According to rev-vdW-DF2, a (0001)-oriented ordered Zr0.25Ti0.75 surface in P63/mmc (4.7 Å film) has a vacuum work function of 3.96 eV.